We ran ωB97X-D3(BJ) on gaseous BH2(NiPr2)⁺ (doublet, cation of: (diisopropylamino)borane) and found that its Hirshfeld charge on the B atom is 0.26 e, its Hirshfeld charge on each lone H on the central B is -0.01 e, its Hirshfeld charge on the diisopropylamido ligand is 0.76 e, its Hirshfeld spin population on the B atom is 0.06, its Hirshfeld spin population on each lone H on the central B is 0.04 and its Hirshfeld spin population on the diisopropylamido ligand is 0.87.